Simulation summary

crystal	symmetry	case	theory	remark	E_f [eV/atom]
ordered Mg₀.₆Zn₀.₄S₀.₂Te₀.₈	No. 160	-	r2SCAN	-	-0.87
Cu₂ZnTiS₂Se₂	No. 42	-	r2SCAN	-	-0.82
SrAg₂GeS₂Se₂	No. 18	-	r2SCAN	-	-0.84
ordered MgBe₂Se₁.₅Te₁.₅	No. 156	-	SG4	-	-0.56
ZrIrAs	No. 215	-	PET-OMat-S (machine-learned potential)	-	-0.60
bismuthyl chloride (BiOCl)	-	two-dimensional (2D) nanosheet	r2SCAN	-	-1.40
BaVO₂H	No. 123	-	HSE06	doubtful: it includes the strain energy of another functional's geometry	-2.22
ordered FrPtBr₁.₅Cl₁.₅	No. 166	-	r2SCAN	-	-1.08
KMoOsO₆	No. 163	-	PBEsol	doubtful	-1.58
AsSbSeTe₂	No. 5	-	r2SCAN	doubtful: it includes the strain energy of another functional's geometry	0.01
SrCuF₄	No. 140	-	SevenNet-0 (machine-learned potential)	-	-2.72
Cs₂TiClBr₅	No. 107	-	PBEsol	-	-1.74
Sr₃HfGeO₇	No. 107	-	revTPSS	doubtful: it includes the strain energy of another functional's geometry	-2.85
Co₃Si₂	No. 166	-	MACE-MPA-0 (machine-learned potential)	-	-0.37
Ti₂SnPtS₈	No. 10	-	rev-vdW-DF2	-	-0.90
MoTi₄N₅	No. 139	-	PBEsol	-	-1.60
BaAu₂SnSeO₃	No. 1	-	rMS-RPBEl	doubtful: it includes the strain energy of another functional's geometry	-0.94
Cu₂BiBSe₄	No. 40	-	r2SCAN	-	-0.11
Co₂IrNi₃Ga₂	No. 115	-	SevenNet-l3i5 (machine-learned potential)	-	-0.16
CsHgBr3	Pm-3m	-	PBEsol	-	-1.15
AgSnAs	No. 166	-	SCAN	doubtful: it includes the strain energy of another functional's geometry	0.08
SrMg₂PbGe	No. 107	-	vdW-DF2	doubtful: it includes the strain energy of another functional's geometry	-0.35
La₆SnPb₂	No. 38	-	HSE06	-	-0.65
Mg₄Pd₃Au	No. 166	-	HSE06	-	-0.79
NbCr₂Rh₃	No. 51	-	PBE	-	-0.16
ordered Na₀.₅Li₀.₅In₀.₅Ga₀.₅S₂	No. 1	-	TM	doubtful: it includes the strain energy of another functional's geometry	-0.91
TiSnPtS₆	No. 8	-	mBEEF	doubtful: it includes the strain energy of another functional's geometry	-0.70
HfSc₅Ru₈In₂	No. 10	-	HSE06	-	-0.64
Ga₂SeTe₂	No. 44	-	WC	doubtful: it includes the strain energy of another functional's geometry	-0.35
NbW₃S₅Te₃	No. 156	-	TM	doubtful: it includes the strain energy of another functional's geometry	-0.64
ordered TiRhAs₀.₂₅P₀.₇₅	No. 215	-	SOGGA	-	-0.97
Sr4MgZn3Ge4	Imm2	-	AM05	-	-0.49